With r²SCAN on HSE06 geometries, we obtain for the H$_\text{i}$–H$_\text{i}$ complex in hexagonal La$_{2}$O$_{3}$ (charge -1, spin 1/2, about C2 symmetry, nucleus: La with 7 O at 2.35 to 2.74 Å, 4.8 Å from the atom with the most spin, mean of 2 alike) (remark: this charge is never the stable one; the isotropic part lacks core polarization) an isotropic part of the ¹³⁹La hyperfine tensor of 26.4 MHz and an axial component T of the ¹³⁹La A-tensor (A∥ = a$_{iso}$ + 2T) of 3.94 MHz. With r2SCAN meta-GGA, we obtain for the 20 O atoms (those within 4 Å of the defect) at an O vacancy holding one H (charge -1; as H on metal; the missing O was bonded to 3 In and 1 Ga; nearest metals Ga at 1.3 Å, In at 1.7 Å, In at 2.6 Å, In at 2.6 Å and In at 3.7 Å) in amorphous In-Ga oxide (In:Ga = 3:1) (remark: not checked against measurements; a learned potential made the glass; metals trap two of the electrons, and in HSE06 such forms are almost never as stable as charge +1; without the cell's charged background, about 0.2 eV higher per unit of positive charge) a mean initial-state ΔE$_{B}$(O 1s) relative to the same atoms with no defect of -0.05 eV. Calculations on an O atom (bonded to 2 Ga and 1 Zn; 2.67 Å from the defect) at interstitial H (charge -1; as H on metal; nearest metals In at 1.8 Å, In at 2.3 Å, Ga at 3.2 Å, Zn at 3.5 Å and Ga at 3.5 Å) in low-density amorphous InGaZnO$_{4}$ (5.53 g/cm³) with r2SCAN meta-GGA (remark: such values missed their lab check; a learned potential made the glass; usually not the lowest form at this charge) yield a ¹⁷O QCC (C_Q) of 5.06 MHz and an asymmetry parameter η of the electric field gradient tensor of 0.62. With r²SCAN+rVV10, we obtain for a 5-atom Ir cluster on W(110) (lowest form found, unreacted with the surface) (remark: this method missed its lab check) an island binding energy per atom with respect to well-separated adatoms (> 0 if bound) of 0.24 eV, a detachment energy of one atom to an isolated adatom of 0.41 eV, an energy per metal atom referenced to the bulk phase of the metal of -0.42 eV, a cluster binding energy per atom with respect to atoms in vacuum (> 0 if bound) of 8.00 eV and a dissociation energy into adsorbed 3-atom and 2-atom clusters of 0.82 eV.